Computed values

According to DD-PBE0 on HSE06 geometries, an iridium atom occupying a gallium lattice site in cubic gallium(III) arsenide (charge 0, spin 1, about Cs symmetry, nucleus: As with 1 Ir at 2.40 Å and 3 Ga at 2.45 to 2.49 Å, 2.4 Å from the atom with the most spin, mean of 2 alike) (remark: the ground state is unsure; the isotropic part lacks core polarization) has an isotropic part of the ⁷⁵As hyperfine interaction of 52.4 MHz and an axial component T of the As-75 hyperfine tensor (A∥ = a$_{iso}$ + 2T) of 15.6 MHz.